We ran ΔSCF r²SCAN with Berry-phase dipoles on the charge-neutral OV centre in cubic (3C) SiC subjected to (−0.3, −0.3, 0)% strain and found that its Stark dipole along z is -0.635 D.
We ran DFT-r2SCAN on PdAcSi in I4_1md, tetragonal and found that its volume is 24 Å³/atom.
When BaAsO2I in Cmcm, orthorhombic is calculated with DFT-HSE06, the calculated band gap is 3.8 eV.
We ran r²SCAN+rVV10 on the (102) facet of CuCaN in P4_2/mmc, tetragonal and found that its surface energy is 1.6 J/m2.
When Y3La in Pm-3m, cubic is calculated with DFT-PBE, the volume is 34 Å³/atom.
When LaCoSi2 in Cmcm is calculated with DFT-r2SCAN, the density is 5.88 g/cm³, the cohesive energy is 5.18 eV/atom and the states at Fermi level is 0.489 per eV per atom.
When GaSb, doped with 10^20.25 cm⁻³ Zn, grown at 700 °C with anion share 1 is calculated with HSE (33% exact exchange) with Kumagai-Oba correction, the acceptor level is 0.0106 eV.
We ran our DFT code (r²SCAN) on niobium-doped MoS2 with a dopant concentration of 10^20.67 cm⁻³, grown at 1100 °C and anion share 0.95 and found that its log10 of the holes per cm³ is 20.67 and its supersaturation is -0.105 eV.
When α-AlLiO2 is calculated with TASK, the calculated excess of the least direct gap over the band gap in TASK is 0.12 eV.
We ran DFT-r2SCAN on full-Heusler SnTiRh2 and found that its formation energy is -0.7 eV/atom.
We ran r²SCAN+rVV10 on the (201) surface of Ba2WS4Cl2 in C2 and found that its semilocal ionisation energy is 6.06 eV and its semilocal electron affinity is 4.19 eV.
We ran DFT-r2SCAN on AlN: AlN with 3 N, 1 Sc and 1 Si added, and 2 Al removed, in charge state +1, structure 4ff747 and found that its energy from the start is -0.41 eV.
When H in Pd with 10 ppm vacancies at 250 °C and +0.8 GPa is calculated with VASP (PBEsol) (remark: positive pressure is hydrostatic tension), the migration barrier is 0.311 eV, the trap's binding energy is 0.180 eV and the log10 of the apparent D in m²/s is -9.480.
When 2H-BaNiO3 in P63/mmc (element: O, temperature: 1200, vacancies: 2) is calculated with PET-MAD corrected by r²SCAN+U, by classical dynamics (remark: an upper limit), the log10 of O's tracer diffusion coefficient (or its upper limit) at 1200 K with 2% of its sites empty, in dynamics under a potential corrected by DFT is -8.45 cm²/s and the log ionic conductivity of O (or its upper limit) at 1200 K with 2% of its sites empty is -3.04 log₁₀ of S/cm.
When TaSeS in P3m1, trigonal is calculated with r²SCAN+D4, the volume is 21 Å³/atom.
When SiO2: α-quartz with 2 F and 2 H added, and 1 O removed, in charge state +2, structure 2bf500 is calculated with our DFT code (PBEsol), the energy from the start is -0.42 eV.